Crystal & Space group & Theory & Result \\
\hline
Li$_9$Sm$_3$Hg$_4$ & C2, no. 5 & r2SCAN & ρ$_{calc}$ 6.67 g/cm^3; total DOS at the Fermi energy 0.463 per eV per atom \\
ErNi2B2 & C2/c & PBE & V/N 12.0 Å³/atom \\